{"formula": "Mo-Pt-Ni compound MoPt4Ni3", "sg": "#139", "xc": "GAM", "remark": "doubtful: it includes the strain energy of another functional's geometry", "formation energy [eV/atom]": -0.08}
{"formula": "Ti-Nb-Sn compound Ti2NbSn", "sg": "#131", "xc": "PET-OMat-S (machine-learned potential)", "volume [Å³/atom]": 18.4}
{"formula": "InAl3P3As", "sg": "P3m1", "xc": "mBEEF", "formation energy [eV/atom]": -0.60}
{"formula": "Mn2Co3Si (manganese cobalt silicide)", "sg": "#65", "case": "under biaxial strain of -3% in the (001) plane", "xc": "PBEsol", "volume [Å³/atom]": 10.6}